Calculated properties

## intermetallic CoRhIn2 (Fm-3m, no. 225)
r2SCAN results
mass density: 10.10 g/cc
energy relative to competing phases: 135 meV atom⁻¹
atomization energy per atom: 3.94 eV/atom
density of states at the Fermi level: 0.27 per eV per atom